formula  space group  case  theory  remark  result
CaSn2Sb2  P21/m  -  BEEF-vdW  doubtful  near-Fermi-level density of states (DOS, window half-width ≈ 0.4 eV) 0.446 states/eV per atom
Hf2NbTe6  -  V_{Te}× (next to 3 Hf) in a sheet, supercell of 27 atoms  r2SCAN+D3(BJ)-ATM  -  near-Fermi-level density of states (DOS, window half-width ≈ 0.4 eV) 0.361 states/eV per atom
Zr3Mn8Al  P3m1  Mo substituting for Zr (next to 12 Mn and 4 Zr), 1 in 9  DFT (PBEsol)  -  near-Fermi-level density of states (DOS, window half-width ≈ 0.4 eV) 1.230 states/eV per atom; spin polarization near EF 3.21 %; net spin magnetization integrated over the cell 2.905 μB; maximum atom-resolved spin moment 0.748 μB
TaNbW2Co6Ni6  Imm2  -  DFT (PBEsol)  -  near-Fermi-level density of states (DOS, window half-width ≈ 0.4 eV) 0.704 states/eV per atom; GH 125.3 GPa; Hill-averaged Young's modulus 326.4 GPa; ω_max(Γ) of the simulation cell 308.7 cm^-1; alloy formation enthalpy from the Amm2 parent compounds TaWCo3Ni3 and NbWCo3Ni3 -0.034 meV/atom; Hill-averaged Poisson ratio 0.303
Sr5As3  P63/mcm  -  BEEF-vdW  -  near-Fermi-level density of states (DOS, window half-width ≈ 0.4 eV) 0.260 states/eV per atom
Sc3As2Te  P63/mmc  Br substituting for Te, 1 in 8  DFT (PBEsol)  -  near-Fermi-level density of states (DOS, window half-width ≈ 0.4 eV) 0.306 states/eV per atom
Ti5Te4  I4/m  Zn substituting for Ti (12-fold site), 1 in 15  DFT (PBEsol)  -  near-Fermi-level density of states (DOS, window half-width ≈ 0.4 eV) 0.775 states/eV per atom
Zr5Si3  Fmmm  Ge_{Si} (9-fold site), 1/12 substitution  r2SCAN meta-GGA  -  near-Fermi-level density of states (DOS, window half-width ≈ 0.4 eV) 0.889 states/eV per atom
CdSnS2  P4/mmm  H_{i}×, supercell of 32 atoms  BEEF-vdW  -  near-Fermi-level density of states (DOS, window half-width ≈ 0.4 eV) 0.135 states/eV per atom
Mn3Co4Ni5  Amm2  -  HSE06 hybrid DFT  -  near-Fermi-level density of states (DOS, window half-width ≈ 0.4 eV) 0.279 states/eV per atom; spin polarization near EF -25.13 %; maximum atom-resolved spin moment 3.773 μB
TaNb2Ge6  C222  -  HSE06 hybrid DFT  -  near-Fermi-level density of states (DOS, window half-width ≈ 0.4 eV) 0.276 states/eV per atom
Sr2Mg3Ag2  C2/m  Al_{Mg} (next to 4 Ag and 2 Mg), 1/12 substitution  DFT (PBEsol)  -  near-Fermi-level density of states (DOS, window half-width ≈ 0.4 eV) 0.552 states/eV per atom